| compound | symmetry | case | functional | remark | result |
|---|---|---|---|---|---|
| CuAl | #12 | off-stoichiometric, +0.2 at.% Cu, cell angle beta = 125 deg | PBEsol + transition-state theory with r2SCAN vibrations | the same calculation in r2SCAN missed its lab check on diffusion in compounds; leaves out a mechanism that could be faster; a lower path may exist | Arrhenius activation energy of the c-axis mass-transport diffusion coefficient of Cu (not the tracer coefficient) at 300 °C 1.89 eV; log10 D_Cu (cm²/s) at 100 °C, ∥ c, net transport, not tracer -26.0; log10 D_Cu (cm²/s) at 300 °C, ∥ c, net transport, not tracer -17.0; log10 D_Cu (cm²/s) at 400 °C, ∥ c, net transport, not tracer -14.5 |
| CuAl2 (copper dialuminide) | #140 | Al-rich by 0.2 at.% | RPBE + transition-state theory with r2SCAN vibrations | the same calculation in r2SCAN missed its lab check on diffusion in compounds; a lower path may exist | Ea(Cu, ⊥ c, 300 °C) for net transport, non-tracer 1.56 eV; log10 of the mass-transport (not tracer) diffusion coefficient of Cu in cm²/s at 100 °C in the basal plane -23.1; log10 of the mass-transport (not tracer) diffusion coefficient of Cu in cm²/s at 300 °C in the basal plane -15.8; log10 of the mass-transport (not tracer) diffusion coefficient of Cu in cm²/s at 400 °C in the basal plane -13.7 |
| Cu2Al3 | #164 | Al-rich by 0.2 at.% | PBEsol + transition-state theory with r2SCAN vibrations | the same calculation in r2SCAN missed its lab check on diffusion in compounds; a lower path may exist | Ea(Cu, ⊥ c, 300 °C) for net transport, non-tracer 1.29 eV; log10 of the mass-transport (not tracer) diffusion coefficient of Cu in cm²/s at 100 °C in the basal plane -18.7; log10 of the mass-transport (not tracer) diffusion coefficient of Cu in cm²/s at 300 °C in the basal plane -12.9; log10 of the mass-transport (not tracer) diffusion coefficient of Cu in cm²/s at 400 °C in the basal plane -11.2 |
| Cu3Al | #59 | Cu-rich by 0.2 at.%, lattice parameter a smaller than b | RPBE + transition-state theory with r2SCAN vibrations | the same calculation in r2SCAN missed its lab check on diffusion in compounds; leaves out a mechanism that could be faster; a lower path may exist | Ea of the net-transport (non-tracer) diffusivity of Cu along a at 300 °C 1.68 eV; lg D of Cu parallel to a at 100 °C, mass-transport diffusivity rather than tracer diffusivity, D in cm² s⁻¹ -23.8; lg D of Cu parallel to a at 300 °C, mass-transport diffusivity rather than tracer diffusivity, D in cm² s⁻¹ -15.8; lg D of Cu parallel to a at 400 °C, mass-transport diffusivity rather than tracer diffusivity, D in cm² s⁻¹ -13.6 |